Q: What does r2SCAN give for Ni3Sb in Pmmn (r2SCAN structure, axes a < c < b)?
A: The resistivity–mean free path product for transport along a, constant-λ approximation is 6.81 ×10⁻¹⁶ Ω m², the (ρ₀λ)_b, constant mean free path is 11.4 ×10⁻¹⁶ Ω m², the ρλ along the c axis at constant λ is 8.75 ×10⁻¹⁶ Ω m² and the ρλ product (constant mean free path, from the direction-averaged conductivity) is 8.61 ×10⁻¹⁶ Ω m².

Task: estimate the rev-vdW-DF2 result for cleavage of adsorbed cyclo[CH(SiI2)CHCHCHCH] into adsorbed cyclopentadienyl and adsorbed SiI2 on the Si-terminated TaSi2(10-12) surface (remark: this method missed its lab check).
Answer: activation energy from the adsorbed reactant 1.13 eV

Q: What does HSE06 on r²SCAN+rVV10 geometries give for a wurtzite AlN (10-10) slab model (space group P63mc, 6 cation layers, no substrate) (-2% in-plane biaxial strain, unpassivated) (remark: not checked against measurements; the k-mesh can miss a band edge)?
A: The electron affinity E_vac − E_C (bulk E_C, avg. of both faces) is 0.80 eV.

Task: estimate the PBE0-D3(BJ) result for the gas-phase reaction Zr(NMe2)3(NiPr2) → ZrH(NMe2)3 + iPrN=CMe2.
Answer: transition-state imaginary wavenumber (magnitude) 187 cm^-1, breaking C-H bond length in the transition state 2.081 Å, breaking Zr-N bond length in the transition state 2.368 Å and d(Zr-H) of the forming bond in the transition state 1.967 Å

Task: estimate the RPBE on r²SCAN+rVV10 geometries result for one Mo atom on suspended single-layer 1H-MoTe2 with two vertically aligned Te vacancies, one per face (remark: the same calculation in r2SCAN+rVV10 missed its lab check).
Answer: maximum binding energy over all sites, relative to the free atom (positive = bound) 4.01 eV and ΔE_min (ref. adatom on pristine sheet) -3.43 eV

Task: estimate the r²SCAN+rVV10 result for a Ga atom (bonded to C, and to O of the surface) of intact adsorbed GaMe on hydroxyl-covered (0001) face of alpha-Al2O3 bearing 15.3 bridged OH groups per square nanometre (at a coverage of 0.73/nm²).
Answer: gallium–carbon bond length 2.04 Å, Ga–O bond length to the surface 2.21 Å and vertical position with respect to the top non-H surface atom prior to adsorption 2.2 Å

Task: estimate the r²SCAN+rVV10 on rescaled rev-vdW-DF2 geometries result for substitutional Cl at a top-layer Al site of the Al/Co-terminated CoAl(110) surface (Cl displaced from the lattice site after relaxation) (remark: the same calculation in rev-vdW-DF2 missed its lab check on pure metals; the slab may have a lower magnetic state).
Answer: incorporation energy of Cl in place of Al (Cl supplied by gaseous HCl minus ½ H2, displaced atom going to crystalline Al) 1.44 eV and segregation energy ΔE_seg referenced to a like site 4.1 Å beneath the surface (negative values favour this site) -4.71 eV

Task: estimate the ωB97M-V//ωB97X-D3(BJ) result for the reactant complex of the gas-phase ligand exchange Ni(CH2CHCH2)Cp + Al(CH3)3 → Ni(CH2CHCH2)(CH3) + Al(CH3)2Cp (singlet) (remark: not checked against measurements).
Answer: ΔH_298 with respect to the isolated reactants -30.5 kJ mol⁻¹